First-principles data

PBE run on BiSbSe₂Te, 2D sheet (remark: doubtful) finished: IP = 5.66 eV
RPBE run on SnS (tin monosulfide), 2D sheet finished: IP = 4.37 eV
PBE run on Hf₃Se₅Te, 2D sheet, -0.8% uniaxial strain along a shortest lattice vector finished: IP = 5.25 eV
LDA run on HfZrSe4, sheet finished: IP = 5.67 eV
LDA run on MgO (magnesium oxide), 2D sheet finished: IP = 5.00 eV
r2SCAN run on Bi₂S₃ (bismuth(III) sulfide), 2D sheet, +2% biaxial strain in its plane finished: IP = 6.72 eV
HSE06 run on ordered Bi₂S₁.₅Se₁.₅, 2D sheet finished: IP = 6.58 eV
revPBE run on CrOCl (chromium(III) oxychloride), 2D sheet, +1.6% biaxial strain in its plane finished: IP = 5.74 eV
PBEsol run on ordered PtS₀.₅Se₁.₅, 2D sheet, -2% biaxial strain in its plane (remark: doubtful) finished: IP = 5.54 eV
vdW-DF2 run on GaSe (gallium selenide), 2D sheet finished: IP = 5.97 eV
PBEsol run on GeSe, sheet, +0.8% biaxial strain in its plane finished: IP = 4.44 eV
PBE run on ordered W₀.₅Mo₀.₅S₂, 2D sheet finished: IP = 5.85 eV
HSE06 run on WS₂ (tungsten disulfide), 2D sheet, +0.5% biaxial strain in its plane finished: IP = 6.23 eV
rSCAN run on V₂MoO₈, 2D sheet, +0.5% uniaxial strain along a shortest lattice vector (remark: doubtful) finished: IP = 8.81 eV
PBEsol+D3(BJ) run on ordered Sn₀.₅Si₀.₅SSe, 2D sheet, -1.2% biaxial strain in its plane (remark: doubtful) finished: IP = 5.39 eV
PBE+D3(BJ) run on SnO₂ (tin dioxide), 2D sheet finished: IP = 8.36 eV
rev-vdW-DF2 run on PtSSe, 2D sheet, +1.6% biaxial strain in its plane (remark: doubtful) finished: IP = 5.73 eV
HSE06@PBE run on SnSe, sheet finished: IP = 4.57 eV
r2SCAN run on ordered Cd₀.₅Zn₀.₅Cl₂, 2D sheet, +3% biaxial strain in its plane finished: IP = 8.38 eV
WC run on Sc₂BiSbSe₄Te₂, 2D sheet, +2% biaxial strain in its plane (remark: doubtful) finished: IP = 4.57 eV
r2SCAN run on MoTe2, sheet, +0.5% biaxial strain in its plane finished: IP = 5.10 eV
PBE run on TiSnS₄, 2D sheet finished: IP = 6.39 eV
LDA run on Ge₂PBr, 2D sheet, -2% biaxial strain in its plane finished: IP = 5.49 eV
PBEsol run on ordered ZrS₁.₂₅Se₀.₇₅, 2D sheet, +1.6% biaxial strain in its plane finished: IP = 6.05 eV
LDA run on HfSe2, sheet, +2.4% uniaxial strain in its plane, at right angles to a shortest lattice vector finished: IP = 5.59 eV
MS2 run on ordered Hf₀.₅Zr₀.₅SeTe, 2D sheet, +3% biaxial strain in its plane (remark: doubtful) finished: IP = 5.05 eV
PBE run on ScTeCl, 2D sheet finished: IP = 6.90 eV
HSE06 run on Cd2AsCl, sheet (remark: doubtful) finished: IP = 5.00 eV
r2SCAN+rVV10 run on Mg2SnBr6, sheet finished: IP = 6.43 eV
PBE run on Pb₂NBr, 2D sheet finished: IP = 5.70 eV
PBE+D3(BJ) run on Sb₂SeTe₂, 2D sheet, +1.5% biaxial strain in its plane (remark: doubtful) finished: IP = 5.00 eV
PBE run on MoS₂ (molybdenum disulphide), 2D sheet, on the lattice of MoSe2 finished: IP = 5.66 eV